{"formula": "LiLaHfTiO6", "sg": "F-43m", "case": "pressure: 5 GPa", "xc": "DFT (r2SCAN)", "remark": "doubtful", "directionally averaged hole effective mass (harmonic mean) [m_0]": 1.395}